Calculated properties

- Hf6NiGe2 in P-62m, +1% uniaxial strain along [0001], other dimensions held: r²SCAN+SOC density of states N(E) averaged over approximately EF ± 0.2 eV 0.837 states/eV per atom, strain energy per atom 0.942 meV atom⁻¹, σ (uniaxial, tension positive) 1.630 GPa